First-principles data

Within r²SCAN+rVV10, a shorted capacitor of wurtzite AlN (0001) between Pt(111) electrodes (8 cation planes thick, fcc Pt strained to fit the film, abrupt single-domain model, with 1/3 N removed and 1/3 O added for each outermost cation at its top interface, polarized away from the top interface) (remark: not checked against measurements; an electrode reconstructed) is found to have a zero-field Pz of the mid-film structure (layered hexagonal reference) of 135.5 μC/cm2, an electric displacement field at the center of the film of 135.8 μC/cm2 and a perpendicular strain ε⊥ at the centre of the film, measured from bulk with the same in-plane lattice of 0.0 %.